First-principles data

1. TaNi6As (P4/mmm): PBEsol+DMFT largest long-lived d-shell local moment in the paramagnetic state 0.138 Bohr magnetons, maximum instantaneous local moment of a d shell 1.031 Bohr magnetons, quasi-particle mass in units of the bare band mass 1.384
2. tetragonal CoCuAs (No. 129): PBEsol+DMFT largest long-lived d-shell local moment in the paramagnetic state 0.241 Bohr magnetons, maximum instantaneous local moment of a d shell 1.405 Bohr magnetons, quasi-particle mass in units of the bare band mass 1.355